{"formula": "Mo₃WS₄Te₄", "sg": "Pm", "case": "+3% biaxial strain parallel to (001)", "xc": "LDA", "hole effective mass mh* harmonically averaged over directions [m₀]": 0.885}
{"formula": "Zn₃Mg₂O₅", "sg": "Cm", "case": "-1.2% biaxial strain parallel to (001)", "xc": "r2SCAN", "remark": "doubtful", "hole effective mass mh* harmonically averaged over directions [m₀]": 0.851}
{"formula": "SrSnN2", "sg": "P4/nmm", "case": "at 20 GPa", "xc": "PBEsol", "remark": "doubtful", "hole effective mass mh* harmonically averaged over directions [m₀]": 0.891}
{"formula": "InBi₂ScO₆", "sg": "R3̄", "xc": "mBJ", "hole effective mass mh* harmonically averaged over directions [m₀]": 2.540}
{"formula": "Ge2SnZrO6", "sg": "Fm-3m", "xc": "r2SCAN", "remark": "doubtful", "hole effective mass mh* harmonically averaged over directions [m₀]": 1.544}
{"formula": "Sc₅In₃N₈", "sg": "P3m1", "xc": "r2SCAN", "hole effective mass mh* harmonically averaged over directions [m₀]": 0.307}
{"formula": "SnTiS₄", "sg": "P3m1", "xc": "LDA", "remark": "doubtful: the gap is so narrow that the bands may be inverted", "hole effective mass mh* harmonically averaged over directions [m₀]": 0.715}
{"formula": "Ge₄S₂SeTe", "sg": "Pm", "case": "ε_biax = +2% in the (001) plane, all other strains zero", "xc": "rev-vdW-DF2", "hole effective mass mh* harmonically averaged over directions [m₀]": 0.374, "direction-averaged in-plane stress σip (positive for tension) [GPa]": 1.657}
{"formula": "LuGaO₃", "sg": "R3c", "xc": "LDA (VWN)", "remark": "doubtful", "hole effective mass mh* harmonically averaged over directions [m₀]": 4.512}
{"formula": "MgPbSSe", "sg": "P3m1", "xc": "PBE+U", "hole effective mass mh* harmonically averaged over directions [m₀]": 0.601}
{"formula": "AlInO₃", "sg": "P6₃/mmc", "case": "at a pressure of 4.5 GPa", "xc": "PBE+D3", "hole effective mass mh* harmonically averaged over directions [m₀]": 1.436}
{"formula": "GeBi4Te7", "sg": "P-3m1", "case": "+3.6% uniaxial strain along [11-20]", "xc": "rev-vdW-DF2", "remark": "doubtful: the gap is so narrow that the bands may be inverted", "hole effective mass mh* harmonically averaged over directions [m₀]": 0.080}
{"formula": "AlF3", "sg": "Pm-3m", "case": "-1% biaxial strain in the (001) plane", "xc": "r2SCAN", "remark": "doubtful", "hole effective mass mh* harmonically averaged over directions [m₀]": 2.496}
{"formula": "TaNb3N4", "sg": "C2", "xc": "LDA", "remark": "doubtful: the k-points may have missed a band edge, or a crossing of bands", "hole effective mass mh* harmonically averaged over directions [m₀]": 0.821}
{"formula": "rhombohedral GaLaO₃", "case": "+1.5% strain applied along the [0001] axis", "xc": "LDA", "remark": "doubtful", "hole effective mass mh* harmonically averaged over directions [m₀]": 1.585}
{"formula": "Zn4SeTe3", "sg": "Pm", "xc": "LDA", "hole effective mass mh* harmonically averaged over directions [m₀]": 0.193}